amorphous In-Ga-O with In:Ga = 2:1, In atom (with a share of the trapped electrons; neighbours O at 2.11, 2.12, 2.24 and 2.39 Å; nearest metal Ga at 2.65 Å; 3.33 Å from the defect) at interstitial H (charge -1; as a hydroxyl; nearest metals In at 2.4 Å, Ga at 2.4 Å, In at 2.6 Å, In at 2.6 Å and In at 3.1 Å)
functional: HSE06 ΔSCF on r2SCAN geometries
remark: not checked against measurements; a learned potential made the glass; metals trap two of the electrons, and in HSE06 such forms are almost never as stable as charge +1; includes a lasting rearrangement of the glass; without the cell's charged background, about 0.2 eV higher per unit of positive charge
ΔBE(In 3d) relative to the In mean in the defect-free film: -0.51 eV